At the DFT (PBEsol) level, Bi<sub>2</sub>Sc<sub>3</sub>RbTe<sub>2</sub> (space group No. 166) shows a calculated band gap of 0.00 eV.
According to a learned potential, at 300 K with vibrations, on a structure that the potential relaxed and DFT didn't, TiZr<sub>2</sub>NaN<sub>4</sub> (space group No. 65) has a volume at 300 K with vibrations by a learned potential of 11.39 Å³ per atom.
At the r2SCAN with independent particles and HSE06's gap, at long wavelengths level, Zn4Ge3Mo3O16 (space group Pmc21) shows a long-wave birefringence by independent particles of 0.321 and a long-wave refractive index by independent particles of 2.27.
At the r2SCAN+rVV10 level, ZnBaRaN<sub>2</sub> (space group No. 12) shows a density of 7.73 g/cm³, an energy above competing phases of 216 meV/atom and a cohesive energy of 3.40 eV/atom.
At the r2SCAN+rVV10 level, GeSiP<sub>2</sub> (space group No. 156) shows a volume of 21.3 Å³/atom.
At the DFT (r2SCAN) level, hafnium tin carbide (space group No. 166) shows a volume of 17.5 Å³/atom.
At the PBEsol, for the best-conducting or the mean polarisation level, GaMg<sub>3</sub>Sr (space group No. 129) (wavelength: 300, thickness: 10) shows an energy of the lowest plasmon for the best-conducting or the mean polarisation of 10.66 eV.
According to r2SCAN+rVV10, mercury(I) bromide (space group No. 164) has a mean electron effective mass of 0.23 m_e.
According to DFT (r2SCAN), Mg3Hg2In (space group Pmma) has a net magnetic moment of 0.00 μB/atom.
At the the Bethe-Salpeter equation (on r2SCAN's bands) level, aluminum thiophosphate (space group No. 16) shows a total oscillator strength of the first bright exciton of 0.32 per nm³, a height of the lowest singlet exciton above the lowest triplet of 318.5 meV, a binding energy of the lowest singlet exciton by the Bethe-Salpeter equation of 1.203 eV and a height of the first bright exciton above the lowest singlet of 818 meV.
At the rev-vdW-DF2 level, Ti<sub>3</sub>Pb<sub>2</sub>Sr<sub>2</sub>O<sub>10</sub> (space group No. 44) shows a density of 6.70 g/cm³.
According to DFT (r2SCAN), NiLuAs (space group No. 189) has a density of 10.37 g/cm³, an energy above competing phases of 135 meV/atom, a cohesive energy of 4.94 eV/atom and a states at Fermi level of 0.17 per eV per atom.
At the DFT (r2SCAN) level, MoNb<sub>2</sub>Ge (space group No. 131) shows a density of 9.04 g/cm³, an energy above competing phases of 69 meV/atom, a cohesive energy of 5.92 eV/atom and a states at Fermi level of 0.47 per eV per atom.
At the DFT (r2SCAN) level, AlLiRb<sub>2</sub>F<sub>6</sub> (space group No. 166) shows a formation energy of -3.47 eV/atom.
At the DFT (r2SCAN) level, ZnLiKSe<sub>2</sub> (space group No. 119) shows a density of 3.85 g/cm³, an energy above competing phases of -29 meV/atom and a cohesive energy of 3.04 eV/atom.
According to G₀W₀@r2SCAN (with r2SCAN's spin-orbit coupling added), NaGeTaO<sub>5</sub> (space group No. 15) has a calculated least direct gap by G0W0 with spin-orbit coupling of 5.91 eV and a calculated excess of the least direct gap over the band gap by G0W0 with spin-orbit coupling of 0.03 eV.